DFT results

Task: estimate the r²SCAN+rVV10 result for neutral v_In in In₄As₃P (space group P4̄3m, cubic) (under indium-rich conditions) (remark: ends as As on In's site beside a vacancy of As).
Answer: formation energy E_f 3.45 eV

Task: estimate the hybrid DFT (HSE06) result for SmIr₃B₂ (samarium iridium boride) (space group P6/mmm, hexagonal).
Answer: ni(300 K) 2.1e+21 cm⁻³, ni(600 K) 2.1e+21 cm⁻³ and ni(900 K) 2.3e+21 cm⁻³

Task: estimate the DFT (r2SCAN) result for thiospinel Ni2CoS4 (space group Fd-3m).
Answer: Curie temperature 715 K, magnetic transition temperature (MFA) 801 K and Weiss temperature 801 K

Task: estimate the r²SCAN with HSE06 band edges result for Sn on Al's site in Al4SnO7 (space group Pmn21) (site 4b at 0.24 0.67 0.01, in the growth that favours it most).
Answer: energy of formation for net charge +1 with the electron chemical potential at the VBM -0.90 eV

Task: estimate the r²SCAN with HSE06's shift result for amorphous gallium-arsenic-sulfur (30 at.% Ga, 5 at.% As and 65 at.% S).
Answer: calculated Tauc bandgap Eg 2.428 eV

Q: What does DFT (r2SCAN) give for BaOsO5 (space group Imm2)?
A: The electric field gradient Vzz at Os is 55.9 ×10²¹ V/m² and the ηQ(Os) is 0.05.

Q: What does r²SCAN+rVV10 shifted to the HSE06 gap give for Rb₃FeSe₄ (rubidium iron selenide) (space group C2, monoclinic)?
A: The refractive index nb at 589 nm is 2.30, the principal refractive index at 589 nm (axis inclined 38° to c) is 2.40 and the refractive index for 589 nm light polarised at an angle of 51° to the a-axis is 2.84.

Q: What does r²SCAN+rVV10 give for PrAuSb₂ (praseodymium gold antimonide) (space group P4/nmm, tetragonal)?
A: The electric field gradient Vzz at Au is -2.32 ×10²¹ V/m², the ηQ(Au) is 0.00, the size of the Au NMR quadrupolar coupling CQ is 30.7 MHz and the frequency of the uppermost Au NQR line is 15.3 MHz.